We ran r²SCAN on Ti4Pt2Cu3 [P-3m1] and found that its mean Bader basin volume (Ti) is 10.3 Å³, its mean Bader basin volume (Pt) is 24.3 Å³ and its mean Bader basin volume (Cu) is 14.9 Å³.
When monoclinic La$_{8}$AgSn$_{2}$ intermetallic [C2/m] is calculated with r²SCAN, the mean Bader basin volume (La) is 31.1 Å³, the mean Bader basin volume (Ag) is 35.6 Å³ and the mean Bader basin volume (Sn) is 41.4 Å³.
When rhombohedral AcBiCr$_{2}$O$_{6}$ (actinium bismuth chromium oxide) [R3] is calculated with r2SCAN+U, the mean Bader basin volume (Bi) is 17.4 Å³, the mean Bader basin volume (Cr) is 7.5 Å³, the mean Bader basin volume (Ac) is 19.5 Å³ and the mean Bader basin volume (O) is 11.6 Å³.
We ran r²SCAN on hexagonal Sc$_{5}$Bi$_{3}$S (scandium bismuth sulfide) [P6$_{3}$/mcm] and found that its mean Bader basin volume (Sc) is 13.0 Å³, its mean Bader basin volume (Bi) is 38.2 Å³ and its mean Bader basin volume (S) is 23.0 Å³.